DFT results

structurally rearranged amorphous Si3N4 surface bearing NH2 and NH groups, one impact of a neutral 25 eV H atom, incident along the normal, on a line that passes 1.12 Å from N 4.2 Å below the top and 0.41 Å from Si 5.2 Å below the top, slab at 0 K, at the moment of the greatest force on the projectile by r²SCAN molecular dynamics (remark: the slab is thin for this impact; one trajectory, not a mean; a learned potential made the glass) => signed depth of the projectile from the uppermost host atom (positive downward) 4.64 angstrom